harmonic transition-state theory on rev-vdW-DF2 predicts that O2* → 2 O* on the Si-terminated (111) surface of CoSi2 (remark: this method missed its lab check on barriers; it probably has a faster way to split; no saddle, as the path falls straight to the products; a reactant or product has no intact minimum) has a log10 of the backward rate constant in s⁻¹ (300 °C, per site at unit coverages) of -13.4.

PBEsol ΔSCF on r2SCAN+rVV10 geometries gives a C atom (bonded to 3 H and C; one of 12 alike) of gaseous tetrakis(tert-butoxo)zirconium (Zr(OtBu)4) (gas phase, single molecule) (remark: its lab check passed, but lacked some of these elements) a core-level C 1s binding energy (from the vacuum level, calibrated to one measured line) of 290.04 eV and a core-level C 1s binding-energy shift (relative to C bonded to 4 H in gaseous CH4) of -0.80 eV.

r2SCAN+rVV10 gives the reaction SiH2Cl2(g) → SiH2Cl* + Cl* (dissociative adsorption; SiH2Cl goes to the N atom and Cl to the Ga atom) at two bonded surface atoms (bare Ga and bare N) on clean GaN(11-20) (1.14 nm² cell) a length of the new Si-N bond in the product of 1.71 Å and a length of the new Cl-Ga bond in the product of 2.18 Å.

hybrid DFT (HSE06) predicts that an Os_Al center in alpha-alumina (net magnetization 3 μB (q = +2), 2 μB (q = +1)) (remark: such values missed their lab check) has an emission width at 0 K (electron capture at charge +2) of 0.71 eV and an emission width at 0 K (hole capture at charge +1) of 0.71 eV.

ωB97M-V/C-PCM//B3LYP-D4 predicts that the aqueous cleavage of the Hf-N bond of Hf(NH2)3-NHHf(NH2)3 (a cluster model of a nitrogen-rich nitride of Hf) by H2O2 (keeping its O-O bond) (3 additional explicit water molecules, 1 M etchant, pathway in which the metal first binds the incoming group) (remark: this method missed its lab check; in ωB97M-V/SMD it lies below a neighboring minimum, so is no barrier from that side; includes the metal's uptake of water; the metal may hold too few waters; forms with a further bridge, which can be much lower, were left out) has a Gibbs energy of the third transition state relative to the separated reactants (Hf-N breaks, 25 °C) of -428.1 kJ/mol.

harmonic transition-state theory on r2SCAN+rVV10//rev-vdW-DF2 gives surface decomposition of SiCl4* to SiCl3* + Cl* on the Si termination of NiSi2(111) (remark: the same calculation in rev-vdW-DF2 missed its lab check on barriers) a log10 of the forward rate constant in s⁻¹ (200 °C) of 4.0, a log10 of the forward rate constant in s⁻¹ (300 °C) of 5.4, a log10 of the forward rate constant in s⁻¹ (400 °C) of 6.4, a log10 of the backward rate constant in s⁻¹ (300 °C, per site at unit coverages) of -4.8 and a log10 of the reaction probability per collision from the gas (300 °C) of -7.0.

DFT (r2SCAN) gives the asymmetric 48° grain boundary (0 -1 0)/(3 -2 0) in δ-Ni2Si (remark: may depend on the cell's size) a radius of the largest interstitial hole, to the nearest nucleus of 2.00 Å.

r2SCAN+rVV10 gives the etch step *MgF + HF(g) → *MgF-F + H (on 1 O) (HF splitting its H-F bond; once the site has reacted with 1 HF) on clean MgO(100) (1.41 nm² slab model) (remark: not checked against measurements; a lower path may exist; the product isn't quite the equation's; the saddle may be that of another motion) a reverse barrier (from the adsorbed state) of 0.62 eV.

optB88-vdW//rev-vdW-DF2 predicts that CH3C(O)CHCHCHCH* + O* -> CH3C(O)CHCCHCH* + OH* on Ir (111) (remark: the same calculation in rev-vdW-DF2 missed its lab check) has an activation barrier from the separately adsorbed reactants of 1.40 eV.

DFT (r2SCAN) gives Al at the coincidence interface of Cu(111) with Ru(0001) (one solute atom per 0.72 nm², matched at 13:12 surface cells, rotated by 16.1°, Ru strained by -2.7% and -2.7%) (remark: not checked against measurements; an idealized interface, with no sites tried inside the Ru) a segregation energy from a substitutional site in bulk Cu (negative if bound) (most stable site) of -0.37 eV.

transition-state theory on HSE06-D3(BJ)//r2SCAN+rVV10 predicts that the reaction C4H12NSi* + H2 → C4H13NSi + H* at a full inhibitor layer of bis(dimethylamino)dimethylsilane (bound by SiMe2(NMe2)2 + H* → SiC4H12N* + C2H7N; 0.7 per nm²) on methylated amorphous SiO2 (a model of SiOCH), with 2.8 Si-CH3 and 1.4 OH per nm² (1.45 nm² cell, gas at 10 Pa) (remark: r2SCAN+rVV10 missed its lab check on layers' densities and losses; one patch of a glass that a learned potential made; the slab may have a lower form) has a log10 of the net rate per site in s⁻¹, ignoring competing reactions (150 °C) of -28.5, a log10 of the net rate per site in s⁻¹, ignoring competing reactions (250 °C) of -22.6, a log10 of the net rate per site in s⁻¹, ignoring competing reactions (350 °C) of -18.6 and a log10 of the net rate per site in s⁻¹, ignoring competing reactions (450 °C) of -15.7.

r2SCAN+rVV10 predicts that a monoclinic HfO2(001) surface, aminated to give 3.8 bridging NH2 and 3.8 bridging OH per nm², onto which 5.7 HCl per nm² have been adsorbed (A = 1.05 nm² per surface cell) (remark: a rebuilt layer, which a real surface needn't reach; from a provisional projection; the starting surface has a lower form) has a mean ICOHP of the intact back bonds to Hf before the modification (surface O bonded to 1 H of the added atoms) of -6.40 eV and a mean ICOHP of the intact back bonds to Hf after the modification (surface O bonded to 1 H of the added atoms) of -4.98 eV.

DFT-PBEsol gives Ta randomly substituted for Si in ditantalum silicide (Ta2Si) (space group I4/mcm, #140) (c = 6.2/100 per lattice site, or 19% relative to Si sites only) (remark: many defects may have changed form on relaxing) a density of states at the Fermi level of 0.68 states/(eV atom).

ωB97M-V//ωB97X-D3(BJ) predicts that the splitting of a free PO2Cl molecule into neutral POCl and O fragments (remark: not checked against measurements) has a bond dissociation energy at 0 K of 4.78 eV.

PBE0-D3(BJ)//ωB97X-D3(BJ) predicts that the gas-phase dissociation SnMeEt → SnEt + CH3 (remark: not checked against measurements) has a bond dissociation energy at 0 K of 2.31 eV.

ωB97M-V/SMD//B3LYP-D4 with no outer waters gives the aqueous equilibrium [Cu(H2O)4]⁺ + C5H7NO4²⁻ ⇌ [Cu(C5H7NO4)(H2O)]⁻ + 3 H2O (ligand, in any protonation state: L-glutamate) (remark: this method missed its lab check; the method's mean absolute error on like measurements is 8.1 log units) a log10 of the binding constant at 25 °C of 13.2 and a standard Gibbs energy of reaction at 25 °C of -75.4 kJ/mol.

HSE06 on r2SCAN geometries gives an O atom (bonded to 1 In, 1 Ga and 1 Zn; 1.94 Å from the defect) at interstitial H (charge +1; as a hydroxyl; nearest metals Ga at 2.3 Å, Zn at 2.5 Å, Zn at 2.5 Å, In at 2.6 Å and Zn at 2.7 Å) in InGaZnO4 (amorphous) (remark: such values missed their lab check; a learned potential made the glass) a quadrupole coupling C_Q of ¹⁷O of 5.25 MHz.

rev-vdW-DF2 gives scission of surface-bound CHCCCHO into surface-bound CCCHO and CH on Mo(110) (remark: not checked against measurements) a reaction energy (each species adsorbed separately) of -0.43 eV.

hybrid DFT (HSE06) gives a Zr atom (bonded to 7 O at 2.01 to 2.72 Å; 3.9 Å from the defect's centre; 1.6 Å into the amorphous ZrO2 from the interface) at interstitial H (charge +1; 1.6 Å into the amorphous Al2O3 from the interface) in a stack of amorphous Al2O3 capped with amorphous ZrO2 (remark: one small model of the interface) an intrinsic-atomic-orbital (IAO) charge of Zr (ground state) of 1.64 e.

PBE0-D3(BJ)/SMD//B3LYP-D4 gives the cleavage of the Ge–Ge bond in the Ge cluster model GeH2(OH)-GeH3 by aqueous OH⁻ (3 additional explicit water molecules, 1 M etchant, associative mechanism) (remark: this method missed its lab check) a Gibbs energy of the product complex relative to the separated reactants (25 °C) of 23.4 kJ/mol.

r2SCAN-D4//ωB97X-D3(BJ) gives the ionizing electron–YO(OH) collision in the gas phase that yields the YO cation, a neutral OH fragment and 2 free electrons (remark: not checked against measurements) a thermochemical threshold energy at 0 K of 10.61 eV.

rev-vdW-DF2 predicts that an ordered monolayer of the amine C10H6F17N (R-NH2 → RNH2*, R = 1H,1H,2H,2H-perfluorodecyl) on bare W(110) surface (remark: this kind of calculation missed its lab check) has a packing density with the lowest energy per molecule (out of 2.36, 2.83 and 3.54) of 2.83 molecules/nm².

rev-vdW-DF2 predicts that H substituting for one Ru atom at a depth of 1.3 Å in Al-terminated RuAl(100) (H sits at the side of the vacancy, whose formation is included) (remark: this method missed its lab check on pure metals) has a substitution energy (H taken from gaseous ½ H2, Ru returned to solid Ru) of 1.34 eV and a segregation energy (from the like site 4.3 Å deep, negative if this site is favored) of -0.06 eV.

r2SCAN-D4//ωB97X-D3(BJ) gives F⁺ fragment ion production via e⁻ + WF3Cl3 → WF2Cl3 + F⁺ + 2e⁻ in the gas phase (remark: not checked against measurements) a thermochemical threshold energy at 0 K of 21.99 eV.